Computed values

* Nb2W3S2 (space group I4/mmm): r2SCAN+rVV10 calculated E_gap 0.00 eV
* Ca₂ScRuO₆ (space group P1): r²SCAN E_form -2.70 eV per atom